1. Hf2NbC3 [Immm]: PET-OMat-S (machine-learned potential) heat of formation -0.87 eV/atom